Formula, System, Functional, Result
gaseous Ti(O)H2⁺, "doublet, rearranged, cation of: dihydridooxotitanium", ωB97X-D3(BJ), Ti–O interatomic distance 1.709 Å; minimum internuclear distance r_min(Ti–H) 1.668 Å
first intermediate in the cleavage of the Ti–O bond of the TiO₂ cluster model Ti(OH)₃-OTi(OH)₃ by HF₂⁻ in water, "3 further explicit waters, etchant at 1 mol/L, a path on which the metal first binds the new group; at this point: with the bond whole and a new group other than water on the metal", B3LYP-D4/C-PCM, Ti–O(leaving group) distance 1.819 Å; Ti–F bond distance (new bond) 1.838 Å; angle between the newly bound group and the leaving group at the reaction center 97 deg